DFT results

Q: What does r2SCAN give for ordered Na₀.₅Li₀.₅Br (P4/mmm, tetragonal)?
A: The mixing enthalpy with respect to Fm3̄m NaBr and Fm3̄m LiBr is 25.42 meV/atom.